BLYP predicts that ZnHgTi2O6 in R3 has a vt (polycrystal) of 2.211 km s⁻¹ and a Debye temperature from elastic wave velocities of 324.0 K.
HSE06 gives Sr2NiSi3 in Pmm2 a density of states N(E) averaged over approximately EF ± 0.2 eV of 0.246 states/eV per atom, a Hill shear modulus of 47.32 GPa, an aggregate Young's modulus Y (VRH) of 115.7 GPa, a Poisson's ratio (Voigt–Reuss–Hill average) of 0.223, an isotropic aggregate VP of 5.765 km s⁻¹ and a vt (polycrystal) of 3.444 km s⁻¹.